wurtzite AlN (space group P63mc), B on Al's site next to Sc on Al's site, charge +1, spin 1/2, about Cs symmetry, nucleus: N with 1 B at 1.48 Å, 2 Al at 1.93 Å and 1 Sc at 2.12 Å, 3.25 Å from the atom with the most spin | HSE06 | smallest-magnitude principal value of the ¹⁴N hyperfine tensor: 0.14 MHz | nitrogen-14 hyperfine interaction tensor eigenvalue with the middle absolute value: 0.17 MHz | A(¹⁴N) principal value (largest in magnitude): 4.09 MHz | core-polarization correction to the ¹⁴N Fermi-contact hyperfine coupling: -1.20 MHz
A-type La₂O₃, complex of substitutional nitrogen on the oxygen site and substitutional yttrium on the lanthanum site, charge 0, spin 1/2, on the O site with 6 La at a mean 2.73 Å, about Cs symmetry, nucleus: N with 1 Y at 2.69 Å, 5 La at 2.71 to 2.87 Å and 2 O at 3.05 Å, part of the defect and with the most spin | HSE06 | smallest-magnitude principal value of the ¹⁴N hyperfine tensor: -22.4 MHz | nitrogen-14 hyperfine interaction tensor eigenvalue with the middle absolute value: -22.4 MHz | A(¹⁴N) principal value (largest in magnitude): 84.7 MHz | core-polarization correction to the ¹⁴N Fermi-contact hyperfine coupling: -37.8 MHz
wurtzite GaN (space group P63mc), Be on Ga's site next to Fe on Ga's site, charge -1, spin 5/2, about C1 symmetry, nucleus: N with 3 Ga at 1.94 to 1.95 Å and 1 Fe at 1.98 Å, 1.98 Å from the atom with the most spin | HSE06 | smallest-magnitude principal value of the ¹⁴N hyperfine tensor: 4.10 MHz | nitrogen-14 hyperfine interaction tensor eigenvalue with the middle absolute value: 4.17 MHz | A(¹⁴N) principal value (largest in magnitude): 7.02 MHz | core-polarization correction to the ¹⁴N Fermi-contact hyperfine coupling: -1.44 MHz
hexagonal BN, complex of substitutional aluminum on the boron site and substitutional beryllium on the boron site, at the measured lattice, charge 0, spin 1/2, about C1 symmetry, nucleus: N with 2 B at 1.41 Å and 1 Be at 1.55 Å, 2.55 Å from the atom with the most spin | HSE06 | smallest-magnitude principal value of the ¹⁴N hyperfine tensor: 4.15 MHz | nitrogen-14 hyperfine interaction tensor eigenvalue with the middle absolute value: 4.34 MHz | A(¹⁴N) principal value (largest in magnitude): 14.6 MHz | core-polarization correction to the ¹⁴N Fermi-contact hyperfine coupling: -3.19 MHz